Calculated properties

SiO₂ on biaxially strained Si₀.₅Ge₀.₅(001) (in-plane lattice constant of Si), Si dangling bond (backed by two Si and one Ge, a model of the Pb1 centre) near the interface, 1.0 Å into the Si0.5Ge0.5 from interface 1, total charge +1, reaction: Si-H → bare Si + H in a nearby bond by HSE06 hybrid DFT (remark: one path at one site in one model; this method missed its lab check) -> energy of the transition state relative to the neutral passivated site alone and a hole at the valence edge of Si0.5Ge0.5 2.74 eV, energy of the final state relative to the neutral passivated site alone and a hole at the valence edge of Si0.5Ge0.5 2.13 eV